{"compound": "W2Rh9Zn", "space_group": "P4/mmm, #123", "method": "PBEsol+SOC", "density of states within about 0.4 eV of the Fermi level [states/eV per atom]": 0.795}
{"compound": "BaMg2Ag4Zn", "space_group": "R-3m, #166", "system": "neutral antisite Mg on the Ba sublattice, 32-atom cell, from the pure elements", "method": "GGA-PBEsol", "defect formation energy [eV]": 1.4}
{"compound": "ordered Ga0.625Al0.375N", "space_group": "R3m, #160", "system": "Eu replacing Al (site 2 of 3), 16.7% Eu", "method": "r²SCAN", "net spin moment of the cell [μB]": 6.006, "largest spin moment on one atom [μB]": 6.184}
{"compound": "Mn3GeSn2", "space_group": "P6/mmm, #191", "system": "Mg replacing Sn, 1 in 12", "method": "SevenNet-l3i5 (machine-learned potential)", "substitution energy [eV]": -0.2}
{"compound": "SnPtO4", "space_group": "C2/m, #12", "method": "OFR2", "remark": "doubtful", "mean electron mass [electron masses]": 2.00}
{"compound": "SnSi4C2Ge3", "space_group": "Imm2", "system": "(100) surface, 3.5 Å film", "method": "r²SCAN", "ionization potential [eV]": 5.2}
{"compound": "Pd5Au2Zn2", "space_group": "C2/m", "system": "(010) surface, 6.0 Å film", "method": "HSE", "work function [eV]": 4.8}
{"compound": "AuAl", "space_group": "Pnma, #62", "method": "v2-sregTM", "density of states within about 0.2 eV of the Fermi level [states/eV per atom]": 0.233}
{"compound": "MoI3", "space_group": "Pmmn, #59", "system": "Se replacing I (site 2 of 4), 1 in 24", "method": "N12", "calculated widest gap near the Fermi level [eV]": 0.310, "calculated gap between filled and empty levels [eV]": 0.310}
{"compound": "PbSnS2", "space_group": "R-3m, #166", "system": "Sb replacing Sn, 1 in 7", "method": "GGA-PBEsol", "remark": "doubtful", "substitution energy [eV]": 1.0}
{"compound": "ordered YSc0.5In0.5N2", "space_group": "Pmm2, #25", "system": "(100) slab, 11.9 Å film", "method": "HSEsol", "ionization potential [eV]": 4.0}
{"compound": "V6PtIn", "space_group": "Pm-3, #200", "system": "Pd replacing Pt, 1 in 4", "method": "GGA-PBEsol", "substitution energy [eV]": 1.3}
{"compound": "SnPbCd8Se2Te8", "space_group": "Cmmm, #65", "method": "r²SCAN", "volume [Å³ per atom]": 28}
{"compound": "CdGaNO", "space_group": "Pca21, #29", "system": "(010) slab, 13.8 Å film", "method": "HISS", "calculated smallest direct gap [eV]": 2.465}
{"compound": "Al5PSb4", "space_group": "I-4", "method": "CAM-B3LYP", "calculated widest gap near the Fermi level [eV]": 4.500, "calculated gap between filled and empty levels [eV]": 4.500}
{"compound": "Ag2Cu3In", "space_group": "P3m1, #156", "system": "neutral Cu vacancy defect (site 1 of 6), 48-atom cell", "method": "r²SCAN", "mean outward shift of the defect site's first shell of neighbours [Å]": -0.098, "largest shift of a host atom [Å]": 0.513}